Calculated properties

At the r2SCAN level, Mn3Mg3Se2Te4 (Cm, monoclinic) shows a maximum local spin moment of 4.425 Bohr magnetons.

According to LDA, VSe (Cmcm) (+3% uniaxial strain along [010]) has a maximum local spin moment of 2.547 Bohr magnetons.